## reaction MoCp2Cl2* → MoCp2Cl* + Cl* on Mo(110) precovered with 11.4 O per nm², surface cell area 1.75 nm²
rev-vdW-DF2 results
remark: this method missed its lab check on clean surfaces' barriers; the layer has a lower arrangement that the search missed; the barrier may be far too high, as the path may not begin at the reactant's lowest pose; the layer rearranges into a higher form than its reference, and a lower one may exist; any barrier to entering the layer is left out; no saddle was found on the path
highest energy on the proposed pathway, relative to the vapour-phase reactant: -2.07 eV